First-principles data

Task: estimate the r2SCAN with HSE06 band edges result for a Sc_Al center in 2H-aluminium nitride.
Answer: (+1/0) CTL above the VBM 0.14 eV and (+1/0) CTL below the CBM 5.46 eV